Simulation summary

Formula, Space group, Theory, Result
Ti₃Mo₅, "P4mm, No. 99", PET-MAD-S 1.6 (machine-learned potential), lowest optical phonon at the zone centre (negative if imaginary) 65.73 cm⁻¹
SnGeSi₂O₈, "Cmmm, No. 65", HSE06+BSE, refractive index at 589 nm with excitons 1.904